At the vdW-DF-C09 level, HfO6SnSr2 [P4/mmm] shows a V/N of 13.7 Å³ per atom.

According to DFT-r2SCAN, PtRu5 [Pmmn] ((001) in-plane biaxial strain of -0.75%) has a density of states within about 0.4 eV of the Fermi energy of 0.905 states/eV per atom, a strain energy of 3.372 meV per atom and a mean in-plane normal stress in the tension-positive convention of -5.080 GPa.

According to DFT-PBEsol, Ti3GeO8 [Cm] (-1.5% biaxial strain in the (100) plane) (remark: doubtful) has a hole effective mass mh* harmonically averaged over directions of 2.451 m_0.

At the TPSS level, ordered In0.75Al0.25N [Cm] ((001) in-plane biaxial strain of +0.75%) shows a calculated E_gap of 0.23 eV.

According to DFT-PBE, MoTe8V2W [P3m1] ((0001) in-plane biaxial strain of +1%) has a density of states within about 0.4 eV of the Fermi energy of 0.323 states/eV per atom, a DOS spin polarization near EF of -16.42 % and a maximum local spin moment of 0.814 Bohr magnetons.

According to GLLB-SC, zincblende AlAs has a calculated E_gap of 2.52 eV. Experimentally, AlAs (F-43m) has a band gap of 2.15 eV (zincblende, 300 K, indirect, excitonic gap, photoluminescence).

According to DFT-PBE, Al5As7Ga2 [C2] (C2 ordering, 52% unlike pairs) (remark: doubtful: it includes the strain energy of another functional's geometry) has an energy difference ΔE with respect to the C2 arrangement having 48% dissimilar-atom pairs of 0.124 meV per atom.

At the DFT-PBEsol level, WMoO6 [P4cc] (-2.4% biaxial strain in the (001) plane) shows a lowest zone-centre optic mode frequency (negative when imaginary) of -88.41 cm^-1.

At the DFT-PBEsol level, Hf3O8Sn [P3m1] ((10-10) in-plane biaxial strain of -3%) (remark: doubtful) shows a hole effective mass mh* harmonically averaged over directions of 1.832 m_0 and a strain energy of 11.58 meV per atom.

At the DFT-PBEsol level, Ce2O6ScY [P3m1] (6 GPa) shows a change in cell volume of -3.999 %.

At the GLLB-SC level, InN3ScY [I4mm] ((100) in-plane biaxial strain of +2%) shows an electron effective mass of 0.22 m_0.

According to SevenNet-0 (machine-learned potential), AlBiO6Sc2 [R3] has a formation energy from the elements of -2.77 eV per atom.

According to PBE+D3(BJ), AgAu2In2 [P3m1] ((0001) in-plane biaxial strain of +3%) has a strain energy of 9.276 meV per atom and a mean in-plane normal stress in the tension-positive convention of 1.817 GPa.

According to DFT (LDA), TlGaF4 [I-4m2] has a bulk modulus of 36 GPa.

According to MACE-MPA-0 (machine-learned potential), O8Ru3Ti [C2/m] (remark: without LO-TO splitting) has a highest-frequency Γ mode without LO–TO splitting of 635 cm^-1.

According to PBE+D3, ordered InSe0.75S0.25 [P3m1] has a formation energy from the elements of -0.56 eV per atom.

At the DFT (LDA) level, fluorite-type CoSi2 ((111) in-plane biaxial strain of -0.5%) shows a density of states within about 0.2 eV of the Fermi energy of 0.338 states/eV per atom, a mean Fermi speed of 7.593 10⁵ m/s, a strain energy of 0.738 meV per atom and a mean in-plane normal stress in the tension-positive convention of -1.953 GPa.

At the DFT-r2SCAN level, Al2GaN3 [P63mc] (remark: doubtful: it includes the strain energy of another functional's geometry) shows an energy difference ΔE with respect to the P3m1 arrangement having 17% dissimilar-atom pairs of 0.450 meV per atom.

At the DFT-PBEsol level, a two-dimensional (2D) nanosheet of ordered Hf0.5Zr0.5Se3 (in-plane strain: +1%, biaxial) (remark: doubtful) shows an E_vac − E_CBM of 4.96 eV.

At the MACE-MPA-0 (machine-learned potential) level, Cs6OI4 [R-3c] shows a V/N of 51.5 Å³ per atom.

According to DFT-PBEsol, BiLiSe3 [R-3c] has a mass per unit volume of 6.251 g/cm^3, an average nearest-neighbour interatomic distance of 2.529 Å, a lattice parameter a of 7.702 Å, a c-axis length of 14.05 Å and an average of the 3 shortest interatomic distances from the Se site of 2.735 Å.

According to PBE0, Zn3GeSSe2Te [Pm] has a calculated minimum direct energy gap of 2.920 eV.

According to DFT-PBE, rhombohedral Sb (remark: doubtful) has a density of states within about 0.2 eV of the Fermi energy of 0.060 states/eV per atom.

At the WC level, WMoN2 [P-6m2] (remark: doubtful: it includes the strain energy of another functional's geometry) shows a formation energy from the elements of -0.39 eV per atom.